{"formula": "Mg3Pd2Au4Zn3", "sg": "Imm2", "xc": "AM05", "electronic DOS in a window of about ±0.4 eV centered on the Fermi energy [states/eV per atom]": 0.292}
{"formula": "CeSeH", "sg": "P6_3/mmc", "xc": "PBEsol", "electronic DOS in a window of about ±0.4 eV centered on the Fermi energy [states/eV per atom]": 2.194, "electron spin polarization in an energy window around EF [%]": 78.84, "largest local magnetic moment (spin contribution) [μB]": 0.797}
{"formula": "WPt3", "sg": "Pmmn", "xc": "PBEsol", "electronic DOS in a window of about ±0.4 eV centered on the Fermi energy [states/eV per atom]": 0.587}
{"formula": "SnGe2", "sg": "Cm", "case": "Sn-site Sb (next to 1 Ge and 3 Sn), sublattice concentration 1/12", "xc": "r2SCAN", "electronic DOS in a window of about ±0.4 eV centered on the Fermi energy [states/eV per atom]": 0.188}
{"formula": "MgAgSe2O6", "sg": "C2/m", "case": "neutral O interstitial, 30-atom supercell", "xc": "PBEsol", "electronic DOS in a window of about ±0.4 eV centered on the Fermi energy [states/eV per atom]": 0.201}
{"formula": "ZrAgZn2", "sg": "Fm-3m", "xc": "PBEsol", "electronic DOS in a window of about ±0.4 eV centered on the Fermi energy [states/eV per atom]": 0.425}
{"formula": "MgAu5As", "sg": "P4/mmm", "xc": "HISS", "electronic DOS in a window of about ±0.4 eV centered on the Fermi energy [states/eV per atom]": 0.317}
{"formula": "SnTe2 (tin ditelluride)", "sg": "P-3m1", "case": "neutral Sn antisite on the Te site, 27-atom supercell", "xc": "LDA", "electronic DOS in a window of about ±0.4 eV centered on the Fermi energy [states/eV per atom]": 0.556}
{"formula": "W2Sn2S7Se", "sg": "Cm", "case": "neutral S vacancy (site 5 of 5), 36-atom supercell", "xc": "PBEsol", "electronic DOS in a window of about ±0.4 eV centered on the Fermi energy [states/eV per atom]": 0.318}
{"formula": "YbPt3", "sg": "Pm-3m", "xc": "OFR2", "electronic DOS in a window of about ±0.4 eV centered on the Fermi energy [states/eV per atom]": 0.766}
{"formula": "Nb3Au2", "sg": "I4/mmm", "case": "Nb-site Ti (next to 2 Au and 12 Nb), sublattice concentration 1/15", "xc": "rev-vdW-DF2", "electronic DOS in a window of about ±0.4 eV centered on the Fermi energy [states/eV per atom]": 0.711}
{"formula": "NbV2", "sg": "Fd-3m", "case": "neutral Nb antisite on the vanadium site, 24-atom supercell", "xc": "r2SCAN+SOC", "electronic DOS in a window of about ±0.4 eV centered on the Fermi energy [states/eV per atom]": 1.158}
{"formula": "Nb5Te4", "sg": "I4/m", "case": "Ga substituting for Nb (12-fold site), 1 in 25", "xc": "r2SCAN", "electronic DOS in a window of about ±0.4 eV centered on the Fermi energy [states/eV per atom]": 0.412}
{"formula": "Zr2CoZn", "sg": "P4/mmm", "xc": "PBEsol", "electronic DOS in a window of about ±0.4 eV centered on the Fermi energy [states/eV per atom]": 0.766, "largest local magnetic moment (spin contribution) [μB]": 0.903}
{"formula": "Pd6Sb2P", "sg": "P31m", "case": "neutral Pd vacancy (12-fold site), 27-atom supercell", "xc": "HSE06", "electronic DOS in a window of about ±0.4 eV centered on the Fermi energy [states/eV per atom]": 0.424}
{"formula": "AuCuAgIn4", "sg": "P1", "xc": "r2SCAN", "electronic DOS in a window of about ±0.4 eV centered on the Fermi energy [states/eV per atom]": 0.360, "formation energy referenced to the C2/m phases of AuAg2In4 and AuCu2In4 [meV atom⁻¹]": 15.66}